Simulation summary

Crystal & Space group & Theory & Remark & Result \\
\hline
CuTe2Cl & P21/c & r²SCAN+rVV10 & - & maximum eigenvalue of the hole effective-mass tensor 3.45 m₀; vertical energy spacing from the valence band edge to the next band below 0.11 eV; minimum energy separation to the next conduction band for states near the CBM 0.34 eV; minimum VB1–VB2 splitting over states near the VBM 0.00 eV; hole effective mass averaged in the layer plane 1.45 m₀ \\
BiSbCl2 & C2/m & r²SCAN+rVV10 & - & maximum eigenvalue of the hole effective-mass tensor 1.50 m₀; vertical energy spacing from the valence band edge to the next band below 0.14 eV; minimum energy separation to the next conduction band for states near the CBM 0.07 eV; minimum VB1–VB2 splitting over states near the VBM 0.04 eV; averaged effective mass of the heavier carrier type (electron or hole) 0.57 m₀; electron vs. hole anisotropy contrast 21.9 \\
CdInGaS4 & R3m, #160 & a calculation of effective masses (r²SCAN on HSE06+D3's structure, without spin-orbit coupling) & or more & maximum eigenvalue of the hole effective-mass tensor 50 m₀ \\
MnPtO3 & R3c, #161 & r²SCAN+rVV10 & - & maximum eigenvalue of the hole effective-mass tensor 8.04 m₀; vertical energy spacing from the valence band edge to the next band below 0.29 eV; minimum energy separation to the next conduction band for states near the CBM 0.54 eV; minimum VB1–VB2 splitting over states near the VBM 0.00 eV \\
double perovskite Sr2ZnTeO6 & I4/m, #87 & r²SCAN+rVV10 & - & maximum eigenvalue of the hole effective-mass tensor 2.48 m₀; vertical energy spacing from the valence band edge to the next band below 0.26 eV; smallest direct gap between the first and second conduction bands near the band edge 3.62 eV; minimum VB1–VB2 splitting over states near the VBM 0.00 eV; energy of the lowest opposite-spin conduction state above the conduction band minimum 0.00 eV; depth of the highest opposite-spin valence state below the valence band maximum 0.00 eV \\
SrMgIn2O5 & Cmcm, #63 & r2SCAN meta-GGA & - & maximum eigenvalue of the hole effective-mass tensor 16.18 m₀; vertical energy spacing from the valence band edge to the next band below 0.02 eV; minimum energy separation to the next conduction band for states near the CBM 1.16 eV; minimum VB1–VB2 splitting over states near the VBM 0.00 eV; energy of the lowest opposite-spin conduction state above the conduction band minimum 0.00 eV; depth of the highest opposite-spin valence state below the valence band maximum 0.00 eV \\
AgAuCl2 & C2/m & r2SCAN meta-GGA & - & maximum eigenvalue of the hole effective-mass tensor 13.17 m₀; vertical energy spacing from the valence band edge to the next band below 0.67 eV; minimum energy separation to the next conduction band for states near the CBM 3.12 eV; minimum VB1–VB2 splitting over states near the VBM 0.28 eV; highest conduction- or valence-band effective mass m* in any direction with the r2SCAN functional 13.17 m₀; larger of the electron and hole density-of-states effective masses (r2SCAN) 2.89 m₀ \\
Li8GeO6 & C2 & a calculation of effective masses (r²SCAN on HSE06's structure, without spin-orbit coupling) & or more & maximum eigenvalue of the hole effective-mass tensor 50 m₀ \\
Ag2MgSe2 & P-3m1, #164 & r2SCAN meta-GGA & - & maximum eigenvalue of the hole effective-mass tensor 1.15 m₀; vertical energy spacing from the valence band edge to the next band below 0.30 eV; minimum energy separation to the next conduction band for states near the CBM 2.78 eV; minimum VB1–VB2 splitting over states near the VBM 0.13 eV; energy of the lowest opposite-spin conduction state above the conduction band minimum 0.00 eV; depth of the highest opposite-spin valence state below the valence band maximum 0.00 eV \\
Li2CaTa2O7 & I4/mmm, #139 & a calculation of effective masses (r²SCAN on HSE06's structure, without spin-orbit coupling) & - & maximum eigenvalue of the hole effective-mass tensor 6.26 m₀; vertical energy spacing from the valence band edge to the next band below 0.11 eV; minimum energy separation to the next conduction band for states near the CBM 0.12 eV; minimum VB1–VB2 splitting over states near the VBM 0.00 eV \\
AlAsS4 & I-4, #82 & r2SCAN meta-GGA & - & maximum eigenvalue of the hole effective-mass tensor 1.88 m₀; vertical energy spacing from the valence band edge to the next band below 0.59 eV; minimum energy separation to the next conduction band for states near the CBM 1.86 eV; minimum VB1–VB2 splitting over states near the VBM 0.24 eV; limited electron density-of-states effective mass (r2SCAN) 0.66 m₀ \\
BeIn2Te4 & I-42m & r²SCAN+rVV10 & - & maximum eigenvalue of the hole effective-mass tensor 0.55 m₀; vertical energy spacing from the valence band edge to the next band below 0.00 eV; minimum energy separation to the next conduction band for states near the CBM 1.26 eV; minimum VB1–VB2 splitting over states near the VBM 0.00 eV \\